Calculated properties

Calculations on V7S8 (P-1) (at 300 K) with DFT-r2SCAN yield a median mean free path of heat-carrying phonons of 57 nm, a median velocity of the phonons responsible for heat conduction of 3.5 km s⁻¹ and a median relaxation time of heat-carrying phonons of 14 ps.
Calculations on Ba3Sr2CaTe6 (C2/m) with DFT-HSE06 yield an electronic dielectric constant of 5.42, a refractive index of 2.33, an optical anisotropy Δn of 0.009, an electronic zero-frequency reflectivity R(0) of 0.159 and an α_el of 66.8 Å³ per formula unit.
With DFT-r2SCAN, we obtain for cubic Ni3MnS4 (P-43m) a √⟨u²⟩ per Cartesian component for Ni at 298 K of 0.100 Å, a √⟨u²⟩ per Cartesian component for Mn at 298 K of 0.077 Å and a √⟨u²⟩ per Cartesian component for S at 298 K of 0.094 Å.
Calculations on free holes in tetragonal Mg4Te3Se (P-4m2) with HSE06 + spin-orbit coupling yield a peak relaxation-time-normalized power factor at room temperature with S at least 100 μV K⁻¹ in absolute value of 6.6 ×10¹⁰ W/(m K² s).
With DFT-r2SCAN, we obtain for triclinic Nb2MoO8 (P1) (remark: signs depend on the cell's orientation) a piezoelectric constant d11 of 6.1 pC/N, a piezoelectric constant d12 of -2.5 pC/N, a piezoelectric constant d13 of -2.4 pC/N, a piezoelectric constant d14 of -0.5 pC/N, a piezoelectric constant d15 of 0.2 pC/N and a piezoelectric constant d16 of 0.8 pC/N.
Calculations on monoclinic La(CN2)F (P21/m) with DFT-r2SCAN yield a phonon free energy F_ph(50 K) of 89 meV per atom, a phonon free energy F_ph(100 K) of 87 meV per atom, a phonon free energy F_ph(200 K) of 77 meV per atom, a phonon free energy F_ph(298 K) of 59 meV per atom, a phonon free energy F_ph(600 K) of -30 meV per atom and a phonon free energy F_ph(1000 K) of -199 meV per atom.
With r2SCAN+U+rVV10, we obtain for CsMnBr3 (P63/mmc) (remark: without LO-TO splitting) a highest phonon wavenumber at q = 0 (without LO–TO splitting) of 224 cm⁻¹.
With DFT-r2SCAN, we obtain for cubic Y4Rh7Sn6 (Im-3m) a phonon cutoff energy of 29 meV.
Calculations on conduction electrons in rhombohedral Bi2SeS2 (R-3m) with HSE06 + spin-orbit coupling yield a 300 K Seebeck coefficient when doped to 1e+18 carriers per cubic centimeter of -321 μV/K, a 300 K Seebeck coefficient when doped to 1e+19 carriers per cubic centimeter of -147 μV/K and a 300 K Seebeck coefficient when doped to 1e+20 carriers per cubic centimeter of -49 μV/K.
With DFT-r2SCAN, we obtain for cubic Cr3Ga (Pm-3n) (remark: without LO-TO splitting) a highest phonon wavenumber at q = 0 (without LO–TO splitting) of 270 cm⁻¹.
With DFT-HSE06, we obtain for beta1-K2UF6 an electronic dielectric constant of 2.28, a refractive index of 1.51, an optical anisotropy Δn of 0.054, an electronic zero-frequency reflectivity R(0) of 0.041 and an α_el of 9.87 Å³ per formula unit. In the lab, K2UF6 (phase not stated) shows a refractive index of 1.484 (at 589 nm, middle principal value).
Calculations on holes in Ba2SrMoO6 (C2/m) with HSE06 + spin-orbit coupling yield a 900 K Seebeck coefficient when doped to 1e+18 carriers per cubic centimeter of 844 μV/K, a 900 K Seebeck coefficient when doped to 1e+19 carriers per cubic centimeter of 646 μV/K, a 900 K Seebeck coefficient when doped to 1e+20 carriers per cubic centimeter of 448 μV/K and a 900 K Seebeck coefficient when doped to 1e+21 carriers per cubic centimeter of 255 μV/K.
Calculations on rhombohedral Rb4MnBr6 (R-3c) (absolute temperature 300 K) with r2SCAN+U+rVV10 yield a median mean free path of heat-carrying phonons of 6.9 nm, a median velocity of the phonons responsible for heat conduction of 1.4 km s⁻¹ and a median relaxation time of heat-carrying phonons of 4.3 ps.
Calculations on LiSr2CoN2 (P42/mnm) (at 300 K) with DFT-r2SCAN yield a phonon frequency below which 50% of the heat is carried for a grain size of 100 nm of 83 cm⁻¹ and a phonon frequency below which 90% of the heat is carried for a grain size of 100 nm of 150 cm⁻¹.
With HSE06 + spin-orbit coupling, we obtain for conduction electrons in orthorhombic SrAu2GeSe4 (I222) a maximum S²σ/τ at room temperature of 8.1 ×10¹⁰ W/(m K² s), a maximum S²σ/τ at 600 K of 19 ×10¹⁰ W/(m K² s) and a maximum S²σ/τ at 900 K of 29 ×10¹⁰ W/(m K² s).
Calculations on orthorhombic CuInHfS4 (Imma) with DFT-r2SCAN yield an average phonon frequency of the Cu atoms of 113 cm⁻¹, an average phonon frequency of the In atoms of 115 cm⁻¹, an average phonon frequency of the Hf atoms of 101 cm⁻¹ and an average phonon frequency of the S atoms of 254 cm⁻¹.
With DFT-r2SCAN, we obtain for Heusler Fe2TiSn (Fm-3m) a √⟨u²⟩ per Cartesian component for Fe at 0 K of 0.041 Å, a √⟨u²⟩ per Cartesian component for Ti at 0 K of 0.042 Å and a √⟨u²⟩ per Cartesian component for Sn at 0 K of 0.033 Å.
Calculations on monoclinic Ba2TiOF6 (Cc) with DFT-r2SCAN yield a largest electro-optic tensor element r_ij of 24.1 pm/V, a maximum electro-optic figure of merit n³r of 130 pm/V and a largest n³r divided by the dielectric constant along the field of 10.0 pm/V.
Calculations on electrons in Na2S·5H2O (Cmcm) with HSE06 + spin-orbit coupling yield a maximum S²σ/τ at room temperature of 2.7 ×10¹⁰ W/(m K² s), a maximum S²σ/τ at 600 K of 7.5 ×10¹⁰ W/(m K² s) and a maximum S²σ/τ at 900 K of 14 ×10¹⁰ W/(m K² s).
Calculations on cubic Ba2CoTeO6 (Fm-3m) with r2SCAN+U and HSE06 yield a static k value of 15.9.
With r2SCAN + spin-orbit coupling, we obtain for electrons in YAsOSe2 (P4/nmm) (remark: The undoped crystal's own electrons and holes change the coefficient by 10 μV/K or more up to 10¹⁹ per cm³ at 300 K, up to 10²⁰ at 600 K and up to 10²⁰ at 900 K, and the second set's often at heavier doping and lower temperature too. Those values hang on the gap, and on giving electrons and holes the same relaxation time. r2SCAN usually makes a gap too narrow) a 600 K Seebeck coefficient when doped to 1e+18 carriers per cubic centimeter of -15 μV/K, a 600 K Seebeck coefficient when doped to 1e+19 carriers per cubic centimeter of -86 μV/K, a 600 K Seebeck coefficient when doped to 1e+20 carriers per cubic centimeter of -264 μV/K and a 600 K Seebeck coefficient when doped to 1e+21 carriers per cubic centimeter of -126 μV/K.
With DFT-r2SCAN, we obtain for monoclinic NiFeS4 (P21/c) (absolute temperature 600 K) a median mean free path of heat-carrying phonons of 20 nm, a median velocity of the phonons responsible for heat conduction of 3.9 km s⁻¹ and a median relaxation time of heat-carrying phonons of 5.1 ps.
Calculations on tetragonal Ni3Pt (I4/mmm) with DFT-r2SCAN yield a mean Ni on-site force constant of 141 N/m and a mean Pt on-site force constant of 214 N/m.
Calculations on monoclinic Na3Al(HPO4)(PO4)(OH) (C2/m) with DFT-r2SCAN yield a root-mean-square displacement of sodium atoms along a at 298 K of 0.149 Å, a b-axis RMS displacement of Na at 298 K of 0.134 Å, an rms displacement of Na along c at 298 K of 0.171 Å, a root-mean-square displacement of aluminum atoms along a at 298 K of 0.077 Å, a b-axis RMS displacement of Al at 298 K of 0.066 Å and an rms displacement of Al along c at 298 K of 0.079 Å.